Calculated properties

Formula, Symmetry, System, Functional, Remark, Surface energy [J m-2], expt.
α-cristobalite SiO2, P41212, "(100) surface, 7.5 Å film", BKS (force field), -, 1.8, "SiO2 (phase not stated): mean surface energy 0.2577 J/m² (powder, filler surface in air, sum of dispersion and polar components, gravimetric wetting measurement)"
(100)-oriented NaAu2CdGe2 surface, No. 44, film 4.3 angstroms in thickness, DFT-PBEsol, -, 0.9, -
(010)-oriented HfTi2NbN4 surface, No. 12, film 7.6 angstroms in thickness, r²SCAN+SOC, doubtful: it includes the strain energy of another functional's geometry, 2.9, -
zinc-blende CdTe, F-43m, "(110) surface, 11.7 Å film", DFT (LDA), doubtful: it includes the strain energy of another functional's geometry, 0.3, -
C54 TiGe2, Fddd, "(001) surface, 11.0 Å film", DFT-PBEsol, doubtful: it includes the strain energy of another functional's geometry, 1.8, -
zinc-blende ZnS, F-43m, "(110) surface, 7.7 Å film", PBEsol+D3, -, 0.8, -
(010)-oriented ordered Zr0.5Ti0.5O2 surface, No. 7, film 10.0 angstroms in thickness, MACE-MPA-0 (machine-learned potential), -, 1.2, -
HfNbNO3, P21, "(100) surface, 5.0 Å film", DFT-r2SCAN, -, 1.4, -
(110)-oriented CoNi2Cu surface, No. 25, film 4.0 angstroms in thickness, DFT-PBEsol, -, 2.1, -
SrIn2As2, P63/mmc, "(11-20) surface, 6.5 Å film", PET-OMAD-S (machine-learned potential), -, 0.7, -
(001)-oriented ordered Sn0.5Ge0.5O2 surface, No. 14, film 7.5 angstroms in thickness, DFT-PBE, -, 1.2, -
(110)-oriented NiCu3 surface, No. 47, film 6.2 angstroms in thickness, PET-OMat-S (machine-learned potential), -, 1.6, -
(100)-oriented tetragonal rutile tin dioxide surface, -, film 11.9 angstroms in thickness, DFT-PBEsol, -, 1.3, -
(110)-oriented BeFeCoSi surface, No. 216, film 5.6 angstroms in thickness, DFT-PBEsol, doubtful, 2.9, -
Li4NH, I41/a, "(110) surface, 3.4 Å film", DFT-PBEsol, -, 0.8, -
(11-20)-oriented ordered CdS0.75Te0.25 surface, No. 166, film 7.8 angstroms in thickness, DFT-r2SCAN, -, 0.5, -
SnGeN2, Ima2, "(010) surface, 3.8 Å film", PET-OMAD-S (machine-learned potential), -, 1.1, -
wurtzite CuCl, P63mc, "(11-20) surface, 5.6 Å film", DFT-PBEsol, -, 0.0, -
L10 NiFe, P4/mmm, "(101) surface, 12.3 Å film", DFT-PBEsol, doubtful: it includes the strain energy of another functional's geometry, 2.8, -
(110)-oriented B2 nickel monoaluminide surface, -, film 14.2 angstroms in thickness, PET-OMat-S (machine-learned potential), -, 1.6, -
(0001)-oriented corundum-type lutetium sulfide surface, -, film 6.0 angstroms in thickness, DFT-PBE, doubtful: it includes the strain energy of another functional's geometry, 0.9, -
silver selenide (Ag2Se), No. 63, "(100)-oriented surface, film 9.0 angstroms in thickness", WC, doubtful: it includes the strain energy of another functional's geometry, 0.2, -
(11-20)-oriented ordered Ta0.5Nb0.5C surface, No. 187, film 7.4 angstroms in thickness, PET-OMat-S (machine-learned potential), -, 1.9, -
Ga2Al3As5, R3m, "(11-20) surface, 8.1 Å film", DFT-PBE, -, 0.6, -